We ran GGA-PBE on nickel (Ni) and found that its net magnetic moment is 0.67 μB/atom. Experimentally, it has a saturation moment per atom of 0.6 μB (bulk value).
We ran WC on trigonal GaAl3N4 (space group P3m1) (-0.8% axial strain in the [0001] direction) and found that its volume is 10.7 Å³/atom.
When cubic Ca3Au8 (space group Im-3m) is calculated with MACE-MPA-0 (machine-learned potential) (remark: without LO-TO splitting), the highest zone-center phonon frequency is 160 cm-1.
We ran BLYP on monoclinic In3Sn (space group Cm) and found that its density of states within about 0.2 eV of the Fermi level is 0.501 states/eV per atom.